{"compound": "the reactant complex of the gas-phase protolysis IrCl3 + HI → IrCl2I + HCl", "system": "triplet", "method": "ωB97X-D3(BJ)", "scissile Ir–Cl bond distance [Å]": 2.25, "Ir-Cl Mayer bond order (bond broken by the reaction)": 0.95, "scissile H–I bond distance [Å]": 1.62, "H-I Mayer bond order (bond broken by the reaction)": 0.95, "Ir–I distance (bond formed in the reaction) [Å]": 2.60, "Mayer bond index of the Ir-I bond that the reaction creates": 0.60}
{"compound": "ZrO2", "space_group": "Pca21", "system": "Hf on Zr's site", "method": "DD-RSH-CAM", "remark": "spin-orbit coupling matters here, and is left out; less sure for a partly filled d or f shell; the carriers may be the host's own; a charge may not be stable", "(2+/0) transition level above the valence band [eV]": 1.42, "(2+/0) transition level below the conduction band [eV]": 5.05}
{"compound": "midpoint of the 1/6[11-2](111) slip path in a random fcc Ag0.917Zn0.083 alloy", "system": "without segregation", "method": "r²SCAN", "remark": "rough", "out-of-plane expansion at the fault [Å]": 0.05}
{"compound": "gas-phase DEA channel SeO2(OH)2 + e⁻ → SeO2(OH) + OH⁻", "method": "B2GP-PLYP-D3(BJ)//ωB97X-D3(BJ)", "remark": "not checked against measurements", "thermochemical onset at 0 K [eV]": 1.04}